Computed values

DFT-LDA gives a neutral Au interstitial in Sr2Au3Zn4Al in P-4m2 (30-atom cell, from the pure elements) (remark: doubtful: it includes the strain energy of another functional's geometry) a formation enthalpy of 0.0 eV.
hybrid DFT (HSE06) gives a neutral missing antimony atom (4-fold site) in Sr2Pd4SnSb3 in P-4m2 (30-atom supercell, referenced to the pure elements) (remark: doubtful: it includes the strain energy of another functional's geometry) a formation enthalpy of 1.8 eV.
PET-OMat-S (machine-learned potential) gives a neutral iridium antisite on the rhodium site in BaRhIrSn2 in P4/nmm (30-atom supercell, referenced to the pure elements) a formation enthalpy of 0.5 eV.
r2SCAN+D3(BJ) predicts that a neutral Rb vacancy in CsRbPdSe2 in Imm2 (35-atom cell, from the pure elements) has a formation enthalpy of 2.7 eV.
DFT (PBEsol) gives a neutral interstitial carbon atom in Pd6Sn2P in P31m (27-atom supercell, referenced to the pure elements) a formation enthalpy of 3.8 eV.
hybrid DFT (HSE06) predicts that a neutral missing palladium atom (site 2 of 5) in NbPd14Al in P4/mmm (32-atom supercell, referenced to the pure elements) (remark: doubtful: it includes the strain energy of another functional's geometry) has a formation enthalpy of 1.4 eV.
PET-OMat-S (machine-learned potential) gives a neutral Ge interstitial in RbGeVCl6 in P312 (27-atom cell, from the pure elements) a formation enthalpy of 1.3 eV.
MS0 predicts that a neutral O interstitial in Cd6SnO8 in Fm-3m (30-atom cell, from the pure elements) (remark: doubtful: it includes the strain energy of another functional's geometry) has a formation enthalpy of 1.4 eV.
optB86b-vdW predicts that a neutral Sb-on-Hf antisite in HfSb2 in P4/nmm (24-atom cell, Sb-rich) (remark: doubtful: it includes the strain energy of another functional's geometry) has a formation enthalpy of 1.1 eV.
PET-OMat-S (machine-learned potential) predicts that a neutral missing scandium atom in ScCo2In in P4/mmm (32-atom supercell, referenced to the pure elements) has a formation enthalpy of 3.6 eV.
SevenNet-l3i5 (machine-learned potential) predicts that a neutral missing zirconium atom (site 1 of 2) in Hf3Zr2S9Se in P3m1 (45-atom supercell, referenced to the pure elements) (remark: doubtful: it includes the strain energy of another functional's geometry) has a formation enthalpy of 6.6 eV.
DFT-LDA gives a neutral Cu-on-Te antisite (3-fold site) in SrScCuTe3 in Cmcm (36-atom cell, from the pure elements) (remark: doubtful: it includes the strain energy of another functional's geometry) a formation enthalpy of 3.3 eV.
BEEF-vdW gives a neutral Sn vacancy in Cd3Sn3WO12 in R3 (38-atom cell, from the pure elements) (remark: doubtful: it includes the strain energy of another functional's geometry) a formation enthalpy of 9.8 eV.
MS0 gives a neutral magnesium antisite on the palladium site (site 1 of 4) in Mg2Pd9Au in P4/mmm (24-atom supercell, referenced to the pure elements) (remark: doubtful: it includes the strain energy of another functional's geometry) a formation enthalpy of -1.8 eV.
PET-OMAD-S+D3(BJ) (machine-learned potential) gives a neutral indium antisite on the tellurium site (site 3 of 5) in a sheet of InSb5Se4Te5 (30-atom supercell, referenced to the pure elements) a formation enthalpy of 1.3 eV.
DFT (PBEsol) gives a neutral missing niobium atom (next to 1 Ge and 13 Nb) in Nb8Ge in Fmmm (36-atom supercell, Ge-rich conditions) a formation enthalpy of 2.8 eV.
PET-MAD-S 1.6 (machine-learned potential) gives a neutral Ge-on-Rh antisite in SrRhIrGe2 in I-4m2 (25-atom cell, from the pure elements) a formation enthalpy of 2.5 eV.
DFT (r2SCAN) predicts that a neutral Se vacancy in Al2SSe2 in Imm2 (45-atom cell, from the pure elements) has a formation enthalpy of 4.0 eV.
DFT (PBEsol) gives a neutral missing arsenic atom (site 1 of 2) in Ga6P3As2Sb in Cm (36-atom supercell, referenced to the pure elements) (remark: doubtful) a formation enthalpy of 2.4 eV.
hybrid DFT (HSE06) predicts that a neutral missing tantalum atom (site 3 of 3) in Ta3V4Sn in P4/mmm (32-atom supercell, referenced to the pure elements) (remark: doubtful: it includes the strain energy of another functional's geometry) has a formation enthalpy of 2.9 eV.
DFT (PBEsol) gives a neutral Ta vacancy (next to 4 Mo, 4 Ta and 6 W) in Ta2W3Mo3 in Pmm2 (32-atom cell, from the pure elements) a formation enthalpy of 4.4 eV.
TM gives a neutral yttrium antisite on the copper site in YCu4Zn2 in I4/mmm (28-atom supercell, referenced to the pure elements) (remark: doubtful: it includes the strain energy of another functional's geometry) a formation enthalpy of 1.5 eV.
DFT (r2SCAN) gives a neutral missing sulfur atom (site 1 of 2) in Cu2CdSnS3Se in Cm (32-atom supercell, referenced to the pure elements) a formation enthalpy of 1.8 eV.
DFT (PBEsol) gives a neutral C interstitial in MgLaSn in P63/mmc (36-atom cell, from the pure elements) a formation enthalpy of 1.8 eV.
PET-MAD-S 1.6 (machine-learned potential) gives a neutral missing iridium atom (4-fold site) in Sr2Ir3AgGe4 in C222 (30-atom supercell, referenced to the pure elements) a formation enthalpy of 0.5 eV.
MACE-MPA-0 (machine-learned potential) gives a neutral missing rhodium atom in Ti2RhCo5 in I4/mmm (32-atom supercell, referenced to the pure elements) a formation enthalpy of 2.3 eV.
DFT (r2SCAN) gives a neutral missing antimony atom (site 1 of 4) in In6AlSb7 in I-4m2 (28-atom supercell, referenced to the pure elements) a formation enthalpy of 2.3 eV.
SCAN+rVV10 predicts that a neutral B-on-As antisite in AlB2P2As in Cmc21 (72-atom cell, from the pure elements) (remark: doubtful: it includes the strain energy of another functional's geometry) has a formation enthalpy of 2.3 eV.
DFT (PBEsol) gives a neutral Ru-on-Al antisite in RuRhAlSi in F-43m (32-atom cell, from the pure elements) a formation enthalpy of 3.5 eV.
SevenNet-l3i5 (machine-learned potential) predicts that a neutral missing tin atom in InSnBi in P3m1 (27-atom supercell, referenced to the pure elements) has a formation enthalpy of 0.1 eV.
DFT (r2SCAN) predicts that a neutral missing tantalum atom (next to 8 Ta) in Ta7Mo in Im-3m (32-atom supercell, Ta-rich conditions) has a formation enthalpy of 3.0 eV.
SevenNet-l3i5 (machine-learned potential) predicts that a neutral missing arsenic atom (site 3 of 3) in Al6PAs5 in C2 (48-atom supercell, referenced to the pure elements) has a formation enthalpy of 3.5 eV.